Formula & Symmetry & Theory & Result \\
\hline
ordered Cs0.25Rb0.75Hg & P1 & HSE & formation energy -0.2 eV/atom \\
Ta2Ru5Co & P4/mmm & HSE & stiffness matrix element C33 388.4 GPa; stiffness matrix element C44 199.7 GPa; polycrystalline Poisson's ratio ν (Hill average) 0.321 \\